Simulation summary

orthorhombic C₃H₃Cu₃I₃N₃ (Pnma)
functional: r²SCAN+rVV10
me* (DOS): 6.0 mₑ
Nc at 300 K: 3.7e+20 cm^-3
E_CB2 − E_CB1: 0.00 eV
mh: 3.3 mₑ
hole density-of-states effective mass: 4.6 mₑ
valence band effective density of states Nv at 300 K: 2.5e+20 cm^-3